CoNi4Ir (P-1) by r²SCAN → PDOS(EF) of cobalt 3d orbitals per eV per atom of Co 0.76, PDOS(EF) of nickel 3d orbitals per eV per atom of Ni 0.80, PDOS(EF) of iridium 5d orbitals per eV per atom of Ir 0.50
Y10RhAl3 (P6_3/mmc) by r²SCAN → PDOS(EF) of yttrium 4d orbitals per eV per atom of Y 0.93, PDOS(EF) of rhodium 4d orbitals per eV per atom of Rh 0.14, PDOS(EF) of aluminum 3p orbitals per eV per atom of Al 0.47
MgNi2Cu (I4/mmm) by r²SCAN → PDOS(EF) of nickel 3d orbitals per eV per atom of Ni 0.76, PDOS(EF) of copper 3d orbitals per eV per atom of Cu 0.16
Zr3Co2Sn3 (Cmcm) by r²SCAN → PDOS(EF) of zirconium 4d orbitals per eV per atom of Zr 1.03, PDOS(EF) of cobalt 3d orbitals per eV per atom of Co 1.02, PDOS(EF) of tin 5s orbitals per eV per atom of Sn 0.019, PDOS(EF) of tin 5p orbitals per eV per atom of Sn 0.17
Pd2CrSe6 (C2/m) by r2SCAN+rVV10 → PDOS(EF) of palladium 4d orbitals per eV per atom of Pd 0.099, PDOS(EF) of chromium 3d orbitals per eV per atom of Cr 0.20, PDOS(EF) of selenium 4p orbitals per eV per atom of Se 0.32
PdIrVS4 (Imma) by r²SCAN → PDOS(EF) of palladium 4d orbitals per eV per atom of Pd 0.75, PDOS(EF) of iridium 5d orbitals per eV per atom of Ir 0.43, PDOS(EF) of vanadium 3d orbitals per eV per atom of V 0.86, PDOS(EF) of sulfur 3p orbitals per eV per atom of S 0.36
Ca3Pd8Pt (R-3m) by r²SCAN → PDOS(EF) of calcium 3d orbitals per eV per atom of Ca 0.12, PDOS(EF) of palladium 4d orbitals per eV per atom of Pd 0.73, PDOS(EF) of platinum 5d orbitals per eV per atom of Pt 0.97
Sc8Sb (I4/mmm) by r²SCAN → PDOS(EF) of scandium 3d orbitals per eV per atom of Sc 1.13, PDOS(EF) of antimony 5s orbitals per eV per atom of Sb 0.012, PDOS(EF) of antimony 5p orbitals per eV per atom of Sb 0.11
Sr2LaIrO6 (P21/c) by r²SCAN → PDOS(EF) of strontium 4d orbitals per eV per atom of Sr 0.031, PDOS(EF) of lanthanum 5d orbitals per eV per atom of La 0.082, PDOS(EF) of lanthanum 4f orbitals per eV per atom of La 0.028, PDOS(EF) of iridium 5d orbitals per eV per atom of Ir 1.26, PDOS(EF) of oxygen 2p orbitals per eV per atom of O 0.13
ordered Mg0.5Zn0.5Pt (I4/mmm) by r²SCAN → PDOS(EF) of platinum 5d orbitals per eV per atom of Pt 0.17, PDOS(EF) of zinc 3d orbitals per eV per atom of Zn 0.006
Cm3Os2O10 (P-1) by r²SCAN → N_6d(EF) of curium in states/(eV·Cm atom) 0.012, N_5f(EF) of curium in states/(eV·Cm atom) 0.013, PDOS(EF) of osmium 5d orbitals per eV per atom of Os 0.21, PDOS(EF) of oxygen 2p orbitals per eV per atom of O 0.045
LaNi4Ga (Cmmm) by r²SCAN → PDOS(EF) of lanthanum 5d orbitals per eV per atom of La 0.30, PDOS(EF) of lanthanum 4f orbitals per eV per atom of La 0.035, PDOS(EF) of nickel 3d orbitals per eV per atom of Ni 0.35, PDOS(EF) of gallium 4s orbitals per eV per atom of Ga 0.019, PDOS(EF) of gallium 4p orbitals per eV per atom of Ga 0.24
Sc2PdPt (Fm-3m) by r²SCAN → PDOS(EF) of scandium 3d orbitals per eV per atom of Sc 0.57, PDOS(EF) of palladium 4d orbitals per eV per atom of Pd 0.22, PDOS(EF) of platinum 5d orbitals per eV per atom of Pt 0.21
TaPd12Au3 (P4/mmm) by r²SCAN → PDOS(EF) of tantalum 5d orbitals per eV per atom of Ta 0.47, PDOS(EF) of palladium 4d orbitals per eV per atom of Pd 0.82, PDOS(EF) of gold 5d orbitals per eV per atom of Au 0.21
Zr4SiAs (P4/mcc) by r²SCAN → PDOS(EF) of zirconium 4d orbitals per eV per atom of Zr 0.41, PDOS(EF) of silicon 3p orbitals per eV per atom of Si 0.065, PDOS(EF) of arsenic 4s orbitals per eV per atom of As 0.007, PDOS(EF) of arsenic 4p orbitals per eV per atom of As 0.073
CaIn2Ge (P4/mmm) by r²SCAN → PDOS(EF) of calcium 3d orbitals per eV per atom of Ca 0.34, PDOS(EF) of indium 5s orbitals per eV per atom of In 0.099, PDOS(EF) of indium 5p orbitals per eV per atom of In 0.29, PDOS(EF) of germanium 4s orbitals per eV per atom of Ge 0.064, PDOS(EF) of germanium 4p orbitals per eV per atom of Ge 0.43
Sc2Ga3Sn3 (Pmmm) by r²SCAN → PDOS(EF) of scandium 3d orbitals per eV per atom of Sc 0.58, PDOS(EF) of gallium 4s orbitals per eV per atom of Ga 0.094, PDOS(EF) of gallium 4p orbitals per eV per atom of Ga 0.25, PDOS(EF) of tin 5s orbitals per eV per atom of Sn 0.082, PDOS(EF) of tin 5p orbitals per eV per atom of Sn 0.27
FeCoPd3 (P2_1/m) by r²SCAN → PDOS(EF) of iron 3d orbitals per eV per atom of Fe 0.59, PDOS(EF) of cobalt 3d orbitals per eV per atom of Co 0.87, PDOS(EF) of palladium 4d orbitals per eV per atom of Pd 0.30
Sc8Ru2Pd (Imm2) by r²SCAN → PDOS(EF) of scandium 3d orbitals per eV per atom of Sc 1.11, PDOS(EF) of ruthenium 4d orbitals per eV per atom of Ru 0.24, PDOS(EF) of palladium 4d orbitals per eV per atom of Pd 0.18
Hf6PtSb2 (P-62m) by r²SCAN → PDOS(EF) of hafnium 5d orbitals per eV per atom of Hf 0.63, PDOS(EF) of platinum 5d orbitals per eV per atom of Pt 0.17, PDOS(EF) of antimony 5s orbitals per eV per atom of Sb 0.006, PDOS(EF) of antimony 5p orbitals per eV per atom of Sb 0.049
ScPtSi (P-6m2) by r²SCAN → PDOS(EF) of scandium 3d orbitals per eV per atom of Sc 0.50, PDOS(EF) of platinum 5d orbitals per eV per atom of Pt 0.14, PDOS(EF) of silicon 3p orbitals per eV per atom of Si 0.20
La3MnGa3 (C2/m) by r²SCAN → PDOS(EF) of lanthanum 5d orbitals per eV per atom of La 0.81, PDOS(EF) of lanthanum 4f orbitals per eV per atom of La 0.075, PDOS(EF) of manganese 3d orbitals per eV per atom of Mn 0.33, PDOS(EF) of gallium 4s orbitals per eV per atom of Ga 0.018, PDOS(EF) of gallium 4p orbitals per eV per atom of Ga 0.42
Sc2Cu2In (P4/mbm) by r²SCAN → PDOS(EF) of scandium 3d orbitals per eV per atom of Sc 1.05, PDOS(EF) of copper 3d orbitals per eV per atom of Cu 0.092, PDOS(EF) of indium 5s orbitals per eV per atom of In 0.029, PDOS(EF) of indium 5p orbitals per eV per atom of In 0.39
Ba3Pd2Zn4 (C2/m) by r²SCAN → PDOS(EF) of barium 5d orbitals per eV per atom of Ba 0.88, PDOS(EF) of palladium 4d orbitals per eV per atom of Pd 0.12, PDOS(EF) of zinc 3d orbitals per eV per atom of Zn 0.006
Mg2PtCu (P4/mmm) by r²SCAN → PDOS(EF) of platinum 5d orbitals per eV per atom of Pt 0.28, PDOS(EF) of copper 3d orbitals per eV per atom of Cu 0.057
NdB6 (neodymium hexaboride) (Pm-3m) by r²SCAN → PDOS(EF) of neodymium 5d orbitals per eV per atom of Nd 0.35, PDOS(EF) of boron 2p orbitals per eV per atom of B 0.056
Sc4NiCu2Ga (R-3m) by r²SCAN → PDOS(EF) of scandium 3d orbitals per eV per atom of Sc 0.82, PDOS(EF) of nickel 3d orbitals per eV per atom of Ni 0.36, PDOS(EF) of copper 3d orbitals per eV per atom of Cu 0.13, PDOS(EF) of gallium 4s orbitals per eV per atom of Ga 0.018, PDOS(EF) of gallium 4p orbitals per eV per atom of Ga 0.43
Y3Zn9Ge2 (Immm) by r²SCAN → PDOS(EF) of yttrium 4d orbitals per eV per atom of Y 0.73, PDOS(EF) of zinc 3d orbitals per eV per atom of Zn 0.009, PDOS(EF) of germanium 4s orbitals per eV per atom of Ge 0.024, PDOS(EF) of germanium 4p orbitals per eV per atom of Ge 0.17
CaPdCu4 (P-6m2) by r²SCAN → PDOS(EF) of calcium 3d orbitals per eV per atom of Ca 0.18, PDOS(EF) of palladium 4d orbitals per eV per atom of Pd 0.14, PDOS(EF) of copper 3d orbitals per eV per atom of Cu 0.093
Ag2Co2F7 (I4_1/amd) by r2SCAN+U → PDOS(EF) of silver 4d orbitals per eV per atom of Ag 0.96, PDOS(EF) of cobalt 3d orbitals per eV per atom of Co 1.18, PDOS(EF) of fluorine 2p orbitals per eV per atom of F 0.16
YPdCu4 (F-43m) by r²SCAN → PDOS(EF) of yttrium 4d orbitals per eV per atom of Y 1.42, PDOS(EF) of palladium 4d orbitals per eV per atom of Pd 0.13, PDOS(EF) of copper 3d orbitals per eV per atom of Cu 0.18
Y2Sc5Ni3 (Cmc21) by r²SCAN → PDOS(EF) of yttrium 4d orbitals per eV per atom of Y 0.88, PDOS(EF) of scandium 3d orbitals per eV per atom of Sc 1.01, PDOS(EF) of nickel 3d orbitals per eV per atom of Ni 0.28